Computed values

compound  space group  system  method  result
rhombohedral In2PSb  R3m  (11-20) facet, 8.7 Å film  DFT (PBE)  E_vac − E_VBM 4.83 eV
wurtzite aluminum phosphide  -  (10-10) facet, 13.3 Å film  HSE06@PBE  CBM depth below vacuum 3.65 eV
GaAl5Sb6  Pm  neutral Ga-on-Sb antisite (site 3 of 6), 24-atom cell, from the pure elements  SevenNet-l3i5 (machine-learned potential)  E_form 1.04 eV
trigonal tin dioxide (SnO2)  P3_121  (0001) facet, 8.3 Å film  DFT (PBEsol)  surface formation energy 0.52 J/m2